formula & space group & case & method & result \\
\hline
TaNbC2 & Cm & -4.5% uniaxial strain along [100] & DFT-PBE & a-axis lattice constant 10.04 Å; length of lattice vector b 3.220 Å; c lattice constant 8.928 Å; density ρ 11.23 g cm⁻³; mean nearest-neighbour (NN) spacing 2.217 Å; minimum distance from C to its nearest neighbors 2.210 Å \\
In2AlP3 & No. 156 & - & DFT-PBE & a-axis lattice constant 4.103 Å; c lattice constant 10.07 Å; density ρ 3.954 g cm⁻³; mean nearest-neighbour (NN) spacing 2.474 Å; minimum distance from In to its nearest neighbors 2.542 Å; maximum first-shell bond length around indium 2.587 Å \\